At the r2SCAN+rVV10 level, KMnBi (P4/nmm) shows a gap slope with pressure of 87.2 meV/GPa, a computed gap slope with log volume of -2.21 eV, a computed least direct gap slope with log volume of -2.26 eV, a log moment slope with log volume of 0.14 and a hydrostatic bulk modulus of 25.3 GPa.
At the r²SCAN level, scheelite-type calcium selenate shows a gap slope with pressure of 40.5 meV/GPa, a computed gap slope with log volume of -3.53 eV, a computed least direct gap slope with log volume of -3.27 eV and a hydrostatic bulk modulus of 87.1 GPa.
At the r2SCAN+U level, orthorhombic CsMnCl₃·2H₂O (Pcca) shows a gap slope with pressure of 98.4 meV/GPa, a computed gap slope with log volume of -1.79 eV, a computed least direct gap slope with log volume of -1.79 eV, a log moment slope with log volume of 0.01 and a hydrostatic bulk modulus of 18.2 GPa.
At the r²SCAN level, triclinic ordered Ga₀.₅Al₁.₅O₃ (P1̄) shows a gap slope with pressure of 41.2 meV/GPa, a computed gap slope with log volume of -8.16 eV, a computed least direct gap slope with log volume of -8.45 eV and a hydrostatic bulk modulus of 198 GPa.
According to r2SCAN+rVV10, C2H18F6N8O2Si (P-1) has a gap slope with pressure of 96.0 meV/GPa, a computed gap slope with log volume of -1.97 eV, a computed least direct gap slope with log volume of -2.57 eV and a hydrostatic bulk modulus of 20.5 GPa.
At the r²SCAN level, tetragonal NaAgC₂ (P4/mmm) shows a gap slope with pressure of -166 meV/GPa, a computed gap slope with log volume of 4.56 eV, a computed least direct gap slope with log volume of 2.40 eV and a hydrostatic bulk modulus of 27.5 GPa.
According to r²SCAN, monoclinic LiSr₂Al(CN₂)₄ (C2/c) has a gap slope with pressure of 36.6 meV/GPa, a computed gap slope with log volume of -1.85 eV and a hydrostatic bulk modulus of 50.4 GPa.
At the r²SCAN level, orthorhombic CsNb₄Cl₁₁ (Pmma) shows a gap slope with pressure of -30.5 meV/GPa, a computed gap slope with log volume of 0.51 eV, a computed least direct gap slope with log volume of 0.34 eV and a hydrostatic bulk modulus of 16.6 GPa.
At the r²SCAN level, rhombohedral NaSr₃NbO₆ (R3̄c) shows a gap slope with pressure of 7.9 meV/GPa, a computed gap slope with log volume of -0.80 eV, a computed least direct gap slope with log volume of -0.80 eV and a hydrostatic bulk modulus of 101 GPa.
At the r²SCAN level, CuTeF6 (C2/c) shows a gap slope with pressure of 23.5 meV/GPa, a computed gap slope with log volume of -0.66 eV, a computed least direct gap slope with log volume of -0.24 eV, a log moment slope with log volume of -0.21 and a hydrostatic bulk modulus of 28.1 GPa.
According to r²SCAN, tetragonal Sr₂ZnMoO₆ has a gap slope with pressure of -13.6 meV/GPa, a computed gap slope with log volume of 2.03 eV and a hydrostatic bulk modulus of 149 GPa.
At the r2SCAN+U level, orthorhombic BaFeF₄ (Cmc2₁) shows a gap slope with pressure of 35.0 meV/GPa, a computed gap slope with log volume of -1.94 eV, a computed least direct gap slope with log volume of -2.02 eV, a log moment slope with log volume of 0.02 and a hydrostatic bulk modulus of 55.4 GPa.
At the r²SCAN level, hexagonal Li₁₀N₃Cl (P6̄m2) shows a gap slope with pressure of 49.1 meV/GPa, a computed gap slope with log volume of -2.18 eV, a computed least direct gap slope with log volume of -0.21 eV and a hydrostatic bulk modulus of 44.5 GPa.
According to r²SCAN, Ag2CuF4 (Cmmm) has a gap slope with pressure of -2.0 meV/GPa, a computed gap slope with log volume of 0.10 eV, a computed least direct gap slope with log volume of 0.10 eV, a log moment slope with log volume of 0.04 and a hydrostatic bulk modulus of 52.0 GPa.
At the r²SCAN level, rhombohedral BaCaRu₂O₈ (R3̄) shows a gap slope with pressure of -9.1 meV/GPa, a computed gap slope with log volume of 0.43 eV, a computed least direct gap slope with log volume of 0.43 eV, a log moment slope with log volume of 0.06 and a hydrostatic bulk modulus of 46.8 GPa.
At the r2SCAN+U level, monoclinic Ce(SO₄)(OH) (P2₁/c) shows a gap slope with pressure of -7.6 meV/GPa, a computed gap slope with log volume of 0.63 eV, a computed least direct gap slope with log volume of 0.54 eV, a log moment slope with log volume of 0.01 and a hydrostatic bulk modulus of 82.4 GPa.